DFT results

Formula	Space group	System	Functional	Remark	Result
MoW₃Se₆Te₂	-	2D slab	PBEsol	doubtful	electron affinity 3.46 eV
AgAuS	Cmcm	-	PBEsol+D3	without LO-TO splitting	highest phonon wavenumber at q = 0 (without LO–TO splitting) 273 cm-1